Crystal  Symmetry  Case  Functional  Result  experimental value
Y2SiTe  R-3m  -  r²SCAN+rVV10  calculated density 5.08 g/cm3; energy relative to competing phases 17 meV per atom; cohesion energy 5.31 eV/atom; total DOS at the Fermi energy 0.12 per eV per atom  -
Nb$_6$SnSb  Pm$\bar{3}$, #200  -  DFT (r2SCAN)  calculated density 8.93 g/cm3; energy relative to competing phases -3 meV per atom; cohesion energy 5.85 eV/atom; total DOS at the Fermi energy 1.11 per eV per atom  -
GaO(OH)  R3m  -  DFT (PBEsol)  calculated density 4.89 g/cm3  GaO(OH) (orthorhombic, Pnma): density = 5.23 g/cm³ (298 K)
NaZn$_2$Cl$_5$  P2$_1$, #4  -  r²SCAN+rVV10  calculated density 2.72 g/cm3; energy relative to competing phases 49 meV per atom; cohesion energy 2.94 eV/atom  -
SrNiO$_3$  P6$_3$mc, #186  -  r²SCAN+U  calculated density 5.39 g/cm3; energy relative to competing phases 16 meV per atom  -
TlSnCl$_3$  Cc, #9  -  r²SCAN+rVV10  calculated density 4.80 g/cm3; energy relative to competing phases 28 meV per atom; cohesion energy 3.16 eV/atom  -
RbPaO$_3$  Pm$\bar{3}$m, #221  spin-unpolarized  r²SCAN+rVV10  calculated density 7.26 g/cm3; cohesion energy 6.64 eV/atom  -
Pt$_3$Au$_4$Sn$_7$  R$\bar{3}$m, #166  -  r²SCAN+rVV10  calculated density 12.16 g/cm3; energy relative to competing phases 33 meV per atom; cohesion energy 4.44 eV/atom; total DOS at the Fermi energy 0.39 per eV per atom  -
NiAs-type PdTe  -  -  r²SCAN+rVV10  calculated density 9.07 g/cm3; energy relative to competing phases 14 meV per atom; cohesion energy 3.84 eV/atom; total DOS at the Fermi energy 0.52 per eV per atom  density = 9.18 g/cm³ (kotulskite, nickeline type), cohesive energy = 626 kJ/mol (heats of formation)
LaCrF6  R-3  -  r²SCAN+U  calculated density 5.37 g/cm3; energy relative to competing phases 43 meV per atom  -
RaHgTeS  Cmc2$_1$, #36  -  vdW-DF-cx  calculated density 7.54 g/cm3; energy relative to competing phases -20 meV per atom  -
NaBH$_4$  P4$_2$/nmc, #137  -  DFT (r2SCAN)  calculated density 1.17 g/cm3; energy relative to competing phases -84 meV per atom; cohesion energy 3.15 eV/atom  NaBH4 (cubic, Fm-3m): density = 1.074 g/cm³ (293 K)